1. Si(100)-(2×1), with one H on each dimer atom, band of the Mo-Cl stretch of Cl bonded to Mo (mixed with the motion of the slab's own bonds; one mode per cell) at the reacting site after the step Si-H* + MoCl5 → Si-MoCl4* + HCl, 1.2 nm² cell: rev-vdW-DF2 (remark: the product may have lower forms; less sure, as it couples to atoms that were held) harmonic wavenumber 301 cm^-1